Calculated properties

ZrGa₂ (space group P6₃/mmc), (11-20) surface
functional: r²SCAN
specific surface energy: 1.34 J/m^2

TiGeF6 (space group P-1), (011) surface
functional: r²SCAN
specific surface energy: 0.10 J/m^2

Sc₂MgZrAs₄ (space group I4/mmm), (100) surface
functional: r²SCAN
specific surface energy: 0.65 J/m^2

BN (space group F-43m), (110) surface
functional: r²SCAN+rVV10
specific surface energy: 3.32 J/m^2

cubic perovskite BaNbO3 (space group Pm-3m), (210) surface
functional: r²SCAN
specific surface energy: 1.46 J/m^2

W₄CoNiB₄ (space group Pmmm), (211) surface, spin polarization neglected
functional: r²SCAN
specific surface energy: 3.22 J/m^2

YZr₂VO₈ (space group I-42m), (100) surface
functional: r²SCAN
specific surface energy: 1.39 J/m^2

MgP2O6 (space group C2/c), (11-1) surface
functional: r²SCAN
specific surface energy: 0.83 J/m^2

LiTiTa3N5 (space group Pmm2), (001) surface
functional: r²SCAN
specific surface energy: 2.23 J/m^2

CsDyMgSe₃ (space group Cmcm), (130) surface
functional: r²SCAN+rVV10
specific surface energy: 0.46 J/m^2

eulytite (bismuth orthosilicate), (100) surface
functional: r²SCAN
specific surface energy: 1.00 J/m^2

Cs₂SiP₂ (space group Ibam), (110) surface
functional: r²SCAN+rVV10
specific surface energy: 0.23 J/m^2

Sb(BF4)F4 (space group Cmcm), (041) surface
functional: r²SCAN+rVV10
specific surface energy: 0.13 J/m^2

layered LiCrO2 (space group R-3m), (10-14) surface
functional: r²SCAN
specific surface energy: 1.25 J/m^2

La₃Ge₂ (space group R-3), (11-26) surface
functional: GGA-PBEsol
specific surface energy: 0.92 J/m^2

Na₂Zn₃O₄ (space group C2/c), (20-1) surface
functional: r²SCAN
specific surface energy: 0.85 J/m^2

Sr2ZrTiN4 (space group P4/nmm), (102) surface
functional: r²SCAN
specific surface energy: 1.24 J/m^2

ordered Mg₀.₈Cd₀.₂S (space group I-4), (120) surface
functional: r²SCAN+rVV10
specific surface energy: 0.73 J/m^2

V₅B₆ (space group I4₁/amd), (112) surface
functional: r²SCAN
specific surface energy: 3.31 J/m^2

Li2CrO4 (space group R-3), (3-1-21) surface, no spin
functional: r²SCAN+U
specific surface energy: 0.45 J/m^2

cesium nitrate (space group Pnma), (001) surface
functional: r²SCAN+rVV10
specific surface energy: 0.28 J/m^2

Zr2S (space group Pnnm), (210) surface
functional: r²SCAN+rVV10
specific surface energy: 1.76 J/m^2

Fe₂GaV₃O₁₂ (space group Cmcm), (010) surface
functional: r²SCAN+U
specific surface energy: 0.62 J/m^2

lanthanum tungsten nitride (space group C2/c), (110) surface
functional: r²SCAN
specific surface energy: 0.88 J/m^2

CuMnS₂ (space group C2/m), (001) surface
functional: r²SCAN
specific surface energy: 0.55 J/m^2

ordered Mg₀.₅Hg₀.₅SiP₂ (space group I-4), (101) surface
functional: r²SCAN
specific surface energy: 0.85 J/m^2

GdSb₈(BF₄)₇F₃₆ (space group Pm), (11-1) surface
functional: r²SCAN+rVV10
specific surface energy: 0.20 J/m^2

Sc4Ti2C5 (space group C2/m), (20-1) surface
functional: r²SCAN
specific surface energy: 1.55 J/m^2

LaZnPO (space group P4/nmm), (102) surface
functional: r²SCAN
specific surface energy: 0.71 J/m^2

MgZrRh2 (space group P63/mmc), (10-12) surface
functional: r²SCAN
specific surface energy: 1.62 J/m^2

K₃Ca₁₂Bi₄Se₃I₃Br₆ (space group Pm-3n), (310) surface
functional: r²SCAN
remark: perhaps lowered by a distortion
specific surface energy: 0.40 J/m^2

TiB₂O₅ (space group Pbcn), (010) surface
functional: r²SCAN
specific surface energy: 0.67 J/m^2